First-principles data

formula & symmetry & theory & DOS at the Fermi level [per eV per atom] \\
\hline
Cs3Ag2I7 & I4/mmm, No. 139 & r²SCAN+rVV10 & 0.23 \\
Sr2Cu6Sb5 & I4/mmm, No. 139 & r2SCAN & 0.23 \\
CrRh2Se4 & C2/m, No. 12 & r2SCAN & 0.24 \\
YSnGe & Cmcm, No. 63 & r2SCAN & 0.40 \\
Cu2O3 & Ia-3, No. 206 & r2SCAN & 0.47 \\
Nb2Fe3Sn & P63/mmc & r2SCAN & 0.65 \\
Sc3Rh2PdGa3 & P-62m, No. 189 & r2SCAN & 0.60 \\
Sc5AgZn4 & P4/mmm, No. 123 & r2SCAN & 0.74 \\
Ca3La2Pt4 & P21/c, No. 14 & r2SCAN & 0.35 \\
Y3Sc & P-6m2 & r2SCAN & 0.79 \\
Zr6Pt2C & P21/c & r2SCAN & 0.62 \\
PrOs2B2 & Fddd & r2SCAN & 0.36 \\
LaAu & Cmcm, No. 63 & r2SCAN & 0.63 \\
Ca8Ir2Ag & Cm, No. 8 & r2SCAN & 0.49 \\
ScMgRh4 & F-43m, No. 216 & r2SCAN & 0.62 \\
Ca3PtAu3 & C2/m, No. 12 & r2SCAN & 0.31 \\
Co2Ge & P4/nmm & r2SCAN & 0.70 \\
Pd5PtSb2 & Pbam, No. 55 & r2SCAN & 0.81 \\
Sc6As3P2S & C2/m, No. 12 & r2SCAN & 0.17 \\
Ba2Au3ZnSn4 & P-4m2, No. 115 & r2SCAN & 0.37 \\
Y2Cu3Zn & Fmmm, No. 69 & r2SCAN & 0.72 \\
Zr6RhN & P-1, No. 2 & r2SCAN & 0.68 \\
La12MgIn3 & P4/mmm & r2SCAN & 1.19 \\
La3Rh4Ge4 & Immm, No. 71 & r2SCAN & 0.48 \\
HfCu & P4mm, No. 99 & r2SCAN & 0.58 \\
TaAuZn & P4/nmm, No. 129 & r2SCAN & 0.36 \\
Sc3Te & P21/m, No. 11 & r2SCAN & 0.55 \\
Sr3AgAl3Ge2 & P-62m, No. 189 & r2SCAN & 0.21 \\
Hf3Ni4As4 & Pm, No. 6 & r2SCAN & 0.14 \\
HfTa2Ga & Cmcm & r2SCAN & 0.83 \\
MoRh2Ir & Ama2, No. 40 & r2SCAN & 0.72 \\
Mg5Ir2Cu & Pbam, No. 55 & r2SCAN & 0.37 \\